Crystal & Space group & System & Method & Remark & Result \\
\hline
Na2AlNiO4 & P2/m & at 2 GPa & MGGAC & not the ground state & net spin moment 0.0 μB/atom \\
trigonal Sr$_{3}$Sc$_{2}$ZrO$_{9}$ & P$\bar{3}$m1 & - & vdW-DF-cx & doubtful: it includes the strain energy of another functional's geometry & ΔE$_{f}$ -3.3 eV atom⁻¹ \\